First-principles data

DFT-r2SCAN gives the (11-21) Sc₂Ni₁₂P₇ surface in P-6 (NSP calculation) a surface energy of 1.61 J/m2. r2SCAN+rVV10 predicts that the (211) GeSi₇ surface in P-43m has a surface energy of 1.67 J/m2. DFT-r2SCAN predicts that the (10-11) LaNiSb surface in P6₃/mmc (NSP calculation) has a surface energy of 1.05 J/m2. r2SCAN+rVV10 predicts that the (001) surface of Ti3Sn5S12 in Pm has a surface energy of 0.25 J/m2. r2SCAN+rVV10 gives the (21-30) Na₆MgO₄ surface in P6₃mc a surface energy of 0.70 J/m2. DFT-r2SCAN predicts that the (130) CsDyBeTe₃ surface in Cmcm has a surface energy of 0.23 J/m2. DFT-r2SCAN gives the (20-23) Ti₂Nb₂SiC₃ surface in P6₃/mmc a surface energy of 2.36 J/m2. DFT-r2SCAN predicts that the (100) surface of Ba3Zr2S7 in I4/mmm has a surface energy of 0.52 J/m2. DFT-r2SCAN gives the (11-20) MoCr₇ surface in R-3m (NSP calculation) a surface energy of 3.37 J/m2. DFT-r2SCAN gives the (01-13) Mg₃SeS₂ surface in P-3m1 a surface energy of 0.57 J/m2. DFT-r2SCAN predicts that the (211) TiPt₁₂In₃ surface in Im-3m has a surface energy of 1.82 J/m2. DFT-r2SCAN gives the (131) Hf₃IrN surface in Cmcm a surface energy of 2.16 J/m2. DFT-r2SCAN predicts that the (11-2) InV₂O₆ surface in C2/m (remark: may be polar) has a surface energy of 0.89 J/m2. DFT-r2SCAN predicts that the (100) surface of SrCaZn2As3 in C2/m has a surface energy of 0.71 J/m2. DFT-r2SCAN gives the (31-2) Zr₂CuGa₃ surface in Cm a surface energy of 1.67 J/m2. DFT-r2SCAN predicts that the (001) Gd₂RuGa₄Sn₂ surface in I4/mmm has a surface energy of 0.60 J/m2. r2SCAN+rVV10 gives the (001) Cr₂VO₈ surface in C2/m a surface energy of 0.19 J/m2. DFT-r2SCAN predicts that the (230) CdIn₂GeN₄ surface in Pmn2₁ has a surface energy of 1.50 J/m2. DFT-r2SCAN predicts that the (110) ZnSnAsP surface in I2₁2₁2₁ has a surface energy of 0.74 J/m2. DFT-r2SCAN predicts that the (10-10) Er₂FeIr₃ surface in P6₃/mmc has a surface energy of 2.13 J/m2. DFT-r2SCAN predicts that the (0001) ZnAl₄As₄Se surface in R3m (remark: may be polar) has a surface energy of 1.02 J/m2. DFT-r2SCAN predicts that the (211) Ca₄Al₆O₁₃ surface in I-43m has a surface energy of 1.45 J/m2. r2SCAN+rVV10 gives the (0001) L11 NiCu surface a surface energy of 2.22 J/m2. DFT-PBEsol predicts that the (101) Tc₅Si₃ surface in I4/mcm has a surface energy of 2.29 J/m2. DFT-r2SCAN gives the (311) surface of MgNbFe4 in F-43m a surface energy of 2.18 J/m2. DFT-r2SCAN gives the (10-1) Zr₇GeO₁₆ surface in P1 a surface energy of 1.32 J/m2. DFT-PBEsol gives the (0001) ErCuGe surface in P6₃mc a surface energy of 1.73 J/m2. DFT-r2SCAN predicts that the (01-18) YZrCo₇ surface in R-3m has a surface energy of 2.20 J/m2. DFT-r2SCAN gives the (11-26) BiHgO₃ surface in R-3c a surface energy of 0.42 J/m2. DFT-r2SCAN predicts that the (221) surface of L12 MnPt3 in Pm-3m has a surface energy of 1.99 J/m2. DFT-r2SCAN predicts that the (100) CsCuO surface in Cmcm has a surface energy of 0.25 J/m2. DFT-r2SCAN gives the (10-13) TaBeB surface in P6₃/mmc a surface energy of 3.67 J/m2.